- HfCu2SeS2 (No. 11): B1WC (remark: doubtful: it includes the strain energy of another functional's geometry) energy of mixing from Cu2HfS3 and Cu2HfSe3 in the P21/m structure 5.038 meV/atom